Calculations on a complex of the H interstitial and an Y substitutional on Zr in m-ZrO₂ (charge +1, spin 1/2, about C1 symmetry, nucleus: O with 2 Zr at 2.08 to 2.13 Å, 1 O at 2.31 Å and 1 Y at 2.47 Å, with the most spin) with hybrid DFT (HSE06) (remark: a lower, rearranged state exists) yield an atomic p spin population ρp (PAW sphere) of 0.445 electrons.

Calculations on a complex of a B substitutional on Ga and an Al substitutional on Ga in GaN (charge +1, spin 1/2, about Cs symmetry, nucleus: N with 4 Ga at 1.95 Å, 2.98 Å from the atom with the most spin, mean of 2 alike) with hybrid DFT (HSE06) yield an atomic p spin population ρp (PAW sphere) of 0.030 electrons.

With hybrid DFT (HSE06), we obtain for a Cr substitutional on Hf in ZrHfO₄ (Pc, monoclinic) (polar orthorhombic phase, Hf and Zr in alternate (001) planes, charge 0, spin 1, about C1 symmetry, nucleus: O with 1 Cr at 1.97 Å, 2 Zr at 2.15 to 2.28 Å and 1 Hf at 2.40 Å, 1.97 Å from the atom with the most spin) an atomic p spin population ρp (PAW sphere) of -0.037 electrons.

With hybrid DFT (HSE06), we obtain for a complex of an O-site vacancy and a Sr substitutional on Hf in monoclinic HfO₂ (charge -1, spin 1/2, on the O site with 3 Hf at a mean 2.08 Å, about C1 symmetry, nucleus: O with 3 Hf at 2.06 to 2.13 Å, 2.13 Å from the atom with the most spin) an atomic p spin population ρp (PAW sphere) of 0.010 electrons.

Calculations on Mg on Al's site next to Mg on Al's site in wurtzite AlN (P63mc) (charge -1, spin 1/2, about Cs symmetry, nucleus: N with 2 Al at 1.86 Å and 2 Mg at 2.07 to 2.14 Å, with the most spin) with hybrid DFT (HSE06) yield an atomic p spin population ρp (PAW sphere) of 0.463 electrons.

Calculations on a Pt substitutional on Zn in ZnO (charge -1, spin 1/2, about Cs symmetry, nucleus: O with 3 Zn at 1.90 to 2.01 Å and 1 Pt at 2.04 Å, 2.04 Å from the atom with the most spin, mean of 2 alike) with hybrid DFT (HSE06) yield an atomic p spin population ρp (PAW sphere) of 0.021 electrons.